DFT results

When LaAg$_4$Ga$_8$ in No. 139 is calculated with r²SCAN, the formation energy from the elements is -0.1 eV per atom.
We ran r2SCAN+rVV10 on EuOs4Sb12 in Im-3 and found that its formation energy from the elements is -0.2 eV per atom.
When Cr23C6-type Co$_{20}$Al$_3$B$_6$ is calculated with r²SCAN, the formation energy from the elements is -0.2 eV per atom.
We ran r²SCAN on Sc$_4$Au$_3$Zn in No. 166 and found that its formation energy from the elements is -0.8 eV per atom.
We ran r2SCAN+U+rVV10 on RbFeBr$_4$ in No. 11 and found that its formation energy from the elements is -1.1 eV per atom.
We ran r²SCAN on NbNi$_{15}$Sb$_4$ in No. 123 and found that its formation energy from the elements is -0.1 eV per atom.
When K$_2$YNpO$_6$ in No. 225 is calculated with r²SCAN, the formation energy from the elements is -2.9 eV per atom.
We ran r²SCAN on Cr3MnGa2 in P4mm and found that its formation energy from the elements is -0.1 eV per atom.
We ran r²SCAN on NaBaP$_3$O$_9$·3H$_2$O in No. 2 and found that its formation energy from the elements is -2.0 eV per atom.
When VAgAu$_4$ in No. 47 is calculated with r²SCAN, the formation energy from the elements is -0.1 eV per atom.
We ran r²SCAN on TiV in No. 129 and found that its formation energy from the elements is 0.0 eV per atom.
We ran r²SCAN on Sr2YbAmO6 in P21/c and found that its formation energy from the elements is -3.1 eV per atom.
We ran r²SCAN on Sr3Cu4Al2 in C2/m and found that its formation energy from the elements is -0.2 eV per atom.
We ran r²SCAN on Sc5Hf5Si6 in Amm2 and found that its formation energy from the elements is -0.8 eV per atom.
When PaSeBr$_2$ in No. 11 is calculated with r2SCAN+rVV10, the formation energy from the elements is -1.6 eV per atom.
When TmNiGe in No. 62 is calculated with r²SCAN, the formation energy from the elements is -0.9 eV per atom.
When ThAu in Cmcm is calculated with r²SCAN, the formation energy from the elements is -0.7 eV per atom.
We ran r2SCAN+rVV10 on C$_{12}$H$_{10}$Li$_2$O$_6$ in No. 15 and found that its formation energy from the elements is -0.7 eV per atom.
When YScPt2Ga4 in Amm2 is calculated with r²SCAN, the formation energy from the elements is -1.0 eV per atom.
When orthorhombic TiZnSr<sub>2</sub>S<sub>5</sub> in Cmc2<sub>1</sub>, #36 is calculated with r²SCAN, the formation energy from the elements is -1.8 eV per atom.
We ran r2SCAN+U on Na$_2$CuSi$_4$O$_{10}$ in No. 2 and found that its formation energy from the elements is -2.7 eV per atom.
We ran r²SCAN on MnFeCoSi in No. 216 and found that its formation energy from the elements is -0.2 eV per atom.
When MgIrAuIn in No. 99 is calculated with r²SCAN, the formation energy from the elements is -0.3 eV per atom.
We ran r2SCAN+U on K$_4$CuZn$_3$F$_{12}$ in No. 139 and found that its formation energy from the elements is -2.7 eV per atom.
We ran r²SCAN on PdZn$_7$ in No. 225 and found that its formation energy from the elements is -0.2 eV per atom.
When Ta5Al in Cmmm is calculated with r²SCAN, the formation energy from the elements is -0.1 eV per atom.
When C11H12N2O3S in P-1 is calculated with r2SCAN+rVV10, the formation energy from the elements is -0.3 eV per atom.
When Sc$_2$At$_2$Cl in No. 12 is calculated with r2SCAN+rVV10, the formation energy from the elements is -1.3 eV per atom.
When LiMnCrF$_6$ in No. 163 is calculated with r2SCAN+U, the formation energy from the elements is -3.0 eV per atom.
When Rb$_{10}$O$_3$Br$_4$ in No. 139 is calculated with r2SCAN+rVV10, the formation energy from the elements is -1.5 eV per atom.
We ran r²SCAN on NiRhP6 in C2/m and found that its formation energy from the elements is -0.5 eV per atom.
We ran r²SCAN on Pd$_8$Zn$_2$In in No. 71 and found that its formation energy from the elements is -0.4 eV per atom.